[r²SCAN+rVV10 with HSE06 band edges] Fm3̄m lithium sulfide (110)/Immm LiC(101) heterojunction: valence-band edge of Li₂S above that of LiC = 1.33 eV, conduction-band edge of Li₂S above that of LiC = 1.01 eV
[r²SCAN+rVV10 with HSE06 band edges] P6₃/mmc YCuO₂(112̄0)/Pnma strontium hydride (001) heterojunction, fit 2: valence-band edge of YCuO₂ above that of SrH₂ = 0.0168 eV, conduction-band edge of YCuO₂ above that of SrH₂ = -0.265 eV
[r²SCAN+rVV10 with HSE06 band edges] Fm-3m Rb2O(111) on Fd-3m Ge(111): valence-band edge of Rb₂O above that of Ge = -0.753 eV, conduction-band edge of Rb₂O above that of Ge = 1.32 eV
[r²SCAN+rVV10 with HSE06 band edges] Pmn2₁ copper zinc silicon sulfide (010)/P4/nmm barium hydride chloride (001) heterojunction: valence-band edge of Cu₂ZnSiS₄ above that of BaHCl = 0.717 eV, conduction-band edge of Cu₂ZnSiS₄ above that of BaHCl = -1.02 eV
[r²SCAN+rVV10 with HSE06 band edges] Fm-3m Cs2TeBr6(111) on F-43m GaAs(111)B: valence-band edge of Cs₂TeBr₆ above that of GaAs = -1.00 eV, conduction-band edge of Cs₂TeBr₆ above that of GaAs = 0.127 eV
[r²SCAN+rVV10 with HSE06 band edges] Pm-3m SrTiO3(100) on P4/nmm BiOI(001): valence-band edge of SrTiO₃ above that of BiOI = 0.569 eV, conduction-band edge of SrTiO₃ above that of BiOI = 1.89 eV
[r²SCAN+rVV10 with HSE06 band edges] Fm3̄m barium selenide (100)/F4̄3m gallium arsenide (110) heterojunction: valence-band edge of BaSe above that of GaAs = -0.755 eV, conduction-band edge of BaSe above that of GaAs = 0.607 eV
[r²SCAN+rVV10 with HSE06 band edges] P42/mnm MnO2(100) on R-3 BaSnF6(11-20): valence-band edge of MnO₂ above that of BaSnF₆ = 3.42 eV, conduction-band edge of MnO₂ above that of BaSnF₆ = -2.56 eV
[r²SCAN+rVV10 with HSE06 band edges] Pnma SrIn2O4(001) on P-3m1 La2O3(0001): valence-band edge of SrIn₂O₄ above that of La₂O₃ = -0.318 eV, conduction-band edge of SrIn₂O₄ above that of La₂O₃ = -2.10 eV
[r²SCAN+rVV10 with HSE06 band edges] Fm3̄m holmium nitride (100)/Pm3̄m barium stannate (110) heterojunction (remark: 4f levels left out): valence-band edge of HoN above that of BaSnO₃ = 2.60 eV, conduction-band edge of HoN above that of BaSnO₃ = 0.841 eV
[r²SCAN+rVV10 with HSE06 band edges] I4₁/amd BaCu₂O₂(001)/F4̄3m boron nitride (100) heterojunction: valence-band edge of BaCu₂O₂ above that of BN = -0.191 eV, conduction-band edge of BaCu₂O₂ above that of BN = -3.40 eV
[r²SCAN+rVV10 with HSE06 band edges] P4₂/mnm magnesium fluoride (101)/I4̄2d copper indium diselenide (101) heterojunction, fit 2: valence-band edge of MgF₂ above that of CuInSe₂ = -5.57 eV, conduction-band edge of MgF₂ above that of CuInSe₂ = 3.32 eV
[r²SCAN+rVV10 with HSE06 band edges] Fm3̄m lead sulfide (100)/P6̄2m sodium peroxide (101̄0) heterojunction: valence-band edge of PbS above that of NaO = 1.71 eV, conduction-band edge of PbS above that of NaO = -1.83 eV
[r²SCAN+rVV10 with HSE06 band edges] C2/c Ta2O5(100) on P42/mnm MgF2(110): valence-band edge of Ta₂O₅ above that of MgF₂ = 2.28 eV, conduction-band edge of Ta₂O₅ above that of MgF₂ = -2.67 eV
[r²SCAN+rVV10 with HSE06 band edges] P-3m1 MgI2(0001) on Cmce KO(111): valence-band edge of MgI₂ above that of KO = -2.99 eV, conduction-band edge of MgI₂ above that of KO = -3.08 eV
[r²SCAN+rVV10 with HSE06 band edges] Pmc2₁ AlInN₂(110) [wurtzite (10-10)]/C2/c bismuth vanadate (111̄) heterojunction, fit 3: valence-band edge of AlInN₂ above that of BiVO₄ = 0.637 eV, conduction-band edge of AlInN₂ above that of BiVO₄ = 0.0130 eV